Calculated properties

- BiK$_4$Sb$_3$S$_4$Se$_4$ (Cm): PBEsol energy relative to the composition-weighted average of KBiSSe and KSbSSe in their Cm forms 0.618 meV atom⁻¹
- Bi$_3$K$_4$SbS$_4$Se$_4$ (Cm): r2SCAN0 (remark: doubtful: it includes the strain energy of another functional's geometry) energy relative to the composition-weighted average of KBiSSe and KSbSSe in their Cm forms 1.461 meV atom⁻¹